First-principles data

SrRhSn intermetallic (space group P4/nmm), (100) surface, film 9.0 angstroms in thickness | r²SCAN | average DOS within approximately ±0.2 eV of the Fermi level 0.477 states/eV per atom
Rh2CoAl3 (space group P4/mmm), (101) surface, 11.1 Å film | LDA (VWN) | average DOS within approximately ±0.2 eV of the Fermi level 0.367 states/eV per atom | max. atomic spin moment ms 0.000 Bohr magnetons
Ni7In3 intermetallic (space group C2/m), (010) surface, film 5.7 angstroms in thickness | BLYP | average DOS within approximately ±0.2 eV of the Fermi level 1.117 states/eV per atom
cobalt zinc germanide (Co3Zn2Ge2), (0001) film, slab thickness of about 13 Å, surface indexed in the ordered cell | vdW-DF2 | average DOS within approximately ±0.2 eV of the Fermi level 0.598 states/eV per atom
CaNi2Ga intermetallic (space group P6_3/mmc), (10-10) surface, film 7.1 angstroms in thickness | PBEsol | average DOS within approximately ±0.2 eV of the Fermi level 0.571 states/eV per atom
indium aluminum phosphide (In3AlP4) (space group R-3m), (11-20) surface, film 5.7 angstroms in thickness | HSE06 | average DOS within approximately ±0.2 eV of the Fermi level 0.345 states/eV per atom
titanium rhodium silicide (Ti2RhSi2) (space group P4/mbm), (100) surface, film 9.1 angstroms in thickness | LDA | average DOS within approximately ±0.2 eV of the Fermi level 0.625 states/eV per atom
SrScPt2Ga2 (space group P-3m1) | N12 | average DOS within approximately ±0.2 eV of the Fermi level 0.595 states/eV per atom
Ta2Al (space group I41/amd), (001) surface, 12.9 Å film | HSE06 | average DOS within approximately ±0.2 eV of the Fermi level 0.439 states/eV per atom
Ti6C2N (space group P42/mnm), (001) surface, 9.2 Å film | PBEsol | average DOS within approximately ±0.2 eV of the Fermi level 0.915 states/eV per atom
calcium aluminum fluoride (Ca2AlF8), (100) film, ≈13-Å-thick layer with the outermost Ca substituted by Mg, indices in the ordered crystal's lattice basis | SG4 | average DOS within approximately ±0.2 eV of the Fermi level 1.150 states/eV per atom
HfPt3Pd4 (space group Immm), (010) surface, 8.0 Å film | rev-vdW-DF2 | average DOS within approximately ±0.2 eV of the Fermi level 0.952 states/eV per atom
copper antimonide (Cu8Sb), (110) film, t ≈ 11 Å, outermost Cu atoms replaced with Mn | HSE06 | average DOS within approximately ±0.2 eV of the Fermi level 0.325 states/eV per atom | spin polarisation of the electronic states near the Fermi level -28.66 % | max. atomic spin moment ms 4.260 Bohr magnetons
titanium zinc germanide (Ti2ZnGe3) (space group Amm2), (010) surface, film 9.1 angstroms in thickness | BEEF-vdW | average DOS within approximately ±0.2 eV of the Fermi level 0.826 states/eV per atom
Y3Au2Zn (space group P4/mmm), (110) surface, 12.6 Å film | HSEsol | average DOS within approximately ±0.2 eV of the Fermi level 0.593 states/eV per atom
TiTaSi (space group P4/nmm), (101) surface, 9.6 Å film | PBEsol | average DOS within approximately ±0.2 eV of the Fermi level 1.000 states/eV per atom
lanthanum bismuth antimonide (LaBi2Sb2) (space group Cmcm), (100) surface, film 9.0 angstroms in thickness | HISS | average DOS within approximately ±0.2 eV of the Fermi level 0.415 states/eV per atom
hafnium zirconium cobalt silicide (HfZrCoSi2) (space group C2/m) | PBEsol | average DOS within approximately ±0.2 eV of the Fermi level 0.672 states/eV per atom | isotropic shear modulus μ (Hill approximation) 103.9 GPa | Young's modulus (Voigt–Reuss–Hill average) 260.1 GPa | Hill-averaged Poisson ratio 0.252 | polycrystalline P-wave velocity 6.142 km/s | polycrystalline transverse sound velocity 3.538 km/s
SrCoNi2 intermetallic (space group R-3m) | PBEsol+SOC | average DOS within approximately ±0.2 eV of the Fermi level 1.043 states/eV per atom | max. atomic spin moment ms 1.557 Bohr magnetons | maximum absolute m_orb over all atomic sites 0.034 Bohr magnetons
Nb2W2Mo intermetallic (space group Fmm2), (110) surface, film 6.5 angstroms in thickness | HSE06 | average DOS within approximately ±0.2 eV of the Fermi level 0.742 states/eV per atom
scandium tin nitride (Sc2SnN) (space group P6_3/mmc), (11-20) surface, film 6.5 angstroms in thickness | r²SCAN | average DOS within approximately ±0.2 eV of the Fermi level 0.674 states/eV per atom
MgScRhPd intermetallic, (110) film, slab thickness of about 11 Å | HSE06 | average DOS within approximately ±0.2 eV of the Fermi level 0.343 states/eV per atom
CoAg2Al2 intermetallic (space group R3m), (11-20) surface, film 8.4 angstroms in thickness | r²SCAN | average DOS within approximately ±0.2 eV of the Fermi level 0.427 states/eV per atom | spin polarisation of the electronic states near the Fermi level -11.30 % | max. atomic spin moment ms 1.875 Bohr magnetons
Sr2PdIn2 intermetallic (space group C2/m) | PBEsol | average DOS within approximately ±0.2 eV of the Fermi level 0.623 states/eV per atom